First-principles data

- In3GaS4Te2 (Cm): revTPSS mean density of states in a window of roughly ±0.2 eV centred on EF 0.066 states/eV per atom
- AgInCl4 (I-4): DFT-HSE06 (remark: doubtful: it relaxed to a cell whose proportions differ from the given one's by over 8%) Debye temperature (elastic) 68.75 K
- HgZn3Te4 (P3m1): PET-OMAD-S (machine-learned potential) (remark: without LO-TO splitting) highest optical phonon frequency at Γ 191 cm-1
- SiGeC2 (P-4m2): B3LYP calculated E_gap 3.01 eV
- 4Hb-tantalum disulphide (P6_3/mmc), -2.25% biaxial strain in the (11-20) plane, other dimensions held: MS-B86bl mean density of states in a window of roughly ±0.4 eV centred on EF 0.490 states/eV per atom
- NaRhTe2 (P-3m1): PET-MAD-S 1.6 (machine-learned potential) formation energy from the elements -0.70 eV atom⁻¹
- LiCd2GaS4 (I-42m), +3% biaxial strain in the (001) plane, other dimensions held: DFT-PBEsol (remark: without LO-TO splitting) highest optical phonon frequency at Γ 319 cm-1
- Mg5S3Te2 (I-4m2): MVS calculated E_gap 3.07 eV